First-principles data

r²SCAN run on HfSiC₂ (space group R3m, #160), Sb_Si center, (0001) biaxial strain ε_∥ = +2.25% (ordered-cell indexing), 1 of 7 sublattice sites finished: max. atomic spin moment m_s = 0.058 μ_B